First-principles data

Bi3 Ge1 In1 Te7 in P3m1, at p = 2 GPa; r²SCAN+rVV10; mean atomic volume 31.1 Å3/atom
BiAlS3 in R3c, at 1 GPa; optB88-vdW; mean atomic volume 21.8 Å3/atom
Li1 Nb1 O3 in Cmcm; MACE-MPA-0 (machine-learned potential); total-energy difference E − E_R3c 109.6 meV atom⁻¹
Te2 Zr1, two-dimensional structure, lattice parameters set to TiTe2 values; DFT (r2SCAN); work function φ 4.88 eV